DFT results

Within r²SCAN, Li3In2 [R-3m] is found to have a ρ(300 K) for 8 nm × 8 nm wire from r2SCAN of 27.5 micro-ohm cm.
LiMgAg2 [Fm-3m] was studied in r²SCAN, where its ρ(300 K) for 8 nm × 8 nm wire from r2SCAN equals 15.3 micro-ohm cm.
Within r²SCAN, HfCuAl2 [P4/mmm] is found to have a ρ(300 K) for 8 nm × 8 nm wire from r2SCAN of 20.9 micro-ohm cm.
Within r²SCAN, SrIrN [P42/mmc] is found to have a ρ(300 K) for 8 nm × 8 nm wire from r2SCAN of 5.4 micro-ohm cm.
SrRh2Si2 [I4/mmm] was studied in r²SCAN, where its ρ(300 K) for 8 nm × 8 nm wire from r2SCAN equals 27.1 micro-ohm cm.
PdPtZn2 [P4/mmm] was studied in r²SCAN, where its ρ(300 K) for 8 nm × 8 nm wire from r2SCAN equals 12.7 micro-ohm cm.
Sc2CI [P63/mmc] was studied in r²SCAN, where its ρ(300 K) for 8 nm × 8 nm wire from r2SCAN equals 67.0 micro-ohm cm.
Within r²SCAN, SrAu5 [P6/mmm] is found to have a ρ(300 K) for 8 nm × 8 nm wire from r2SCAN of 16.4 micro-ohm cm.